Calculated properties

* GeNbTe6 (#12): HSE06 computed band gap including spin-orbit coupling 0.00 eV
* PtInTeO6 (#102): HSE06 computed band gap including spin-orbit coupling 0.00 eV